{"compound": "Ru(0001) (clean) vs. a-SiO2 (4.1 OH nm⁻²)", "system": "initial uptake of RuO4 after the inhibitor acetylacetone (enol) (100 Pa; a layer with a one-molecule gap in each cell wherever it stays), precursor at 10 Pa", "method": "transition-state theory on r²SCAN+rVV10 (no better than guessing on published processes)", "remark": "this method missed its lab check on sticking probabilities; first steps on ideal surfaces, not a film's selectivity; one patch of a glass that a learned potential made; the limits are for a further step that takes 1 s or no time; the slab has a lower form; this approach missed its lab check on selectivity; uptake on Ru(0001) may be too high", "lower bound on log10 of the ratio of uptake rates, Ru(0001) to SiO2, at 150 °C": 11.3, "lower bound on log10 of the ratio of uptake rates, Ru(0001) to SiO2, at 250 °C": 10.0, "lower bound on log10 of the ratio of uptake rates, Ru(0001) to SiO2, at 350 °C": 9.1, "upper bound of log_10(r_Ru(0001)/r_SiO2), r = uptake rate, at 150 °C": 23.4, "upper bound of log_10(r_Ru(0001)/r_SiO2), r = uptake rate, at 250 °C": 22.0, "upper bound of log_10(r_Ru(0001)/r_SiO2), r = uptake rate, at 350 °C": 21.1}